Crystal  Symmetry  Case  Functional  Remark  Result
hexagonal RhRu9  P-6m2  -2% (0001) biaxial strain  SevenNet-0 (machine-learned potential)  -  energy relative to the unstrained cell 5.686 meV/atom; mean in-plane stress, positive in tension -2.987 GPa
α-quartz SiO2  P3121  +0.75% biaxial strain in the (0001) plane  rigid-ion Morse (force field)  -  energy relative to the unstrained cell 0.403 meV/atom; mean in-plane stress, positive in tension 0.672 GPa
orthorhombic GaIn2P3  Imm2  uniaxially strained by -0.75% along [100]  MACE-MPA-0 (machine-learned potential)  -  energy relative to the unstrained cell 0.374 meV/atom; uniaxial stress, positive in tension -0.650 GPa
AlCaLiF6 (LiCAF)  -  +1.5% biaxial (0001) strain at constant perpendicular cell length  PET-OMat-S (machine-learned potential)  -  energy relative to the unstrained cell 2.460 meV/atom; mean in-plane stress, positive in tension 2.095 GPa
In3Sn2  Fmmm  +0.8% biaxial strain in the (001) plane  DFT (LDA)  doubtful  energy relative to the unstrained cell 0.438 meV/atom
Si2GeSn  P3m1  -3% biaxial strain in the (0001) plane  DFT-PBE  -  energy relative to the unstrained cell 22.27 meV/atom; mean in-plane stress, positive in tension -4.957 GPa
monoclinic Nb5O12  C2  +1.6% (100) biaxial strain  DFT-PBE  -  energy relative to the unstrained cell 2.722 meV/atom; mean in-plane stress, positive in tension 1.542 GPa
tetragonal GeSc2Se2Te2  I-4m2  +0.8% (001) biaxial strain  PET-OMat-S (machine-learned potential)  -  energy relative to the unstrained cell 1.478 meV/atom; mean in-plane stress, positive in tension 1.080 GPa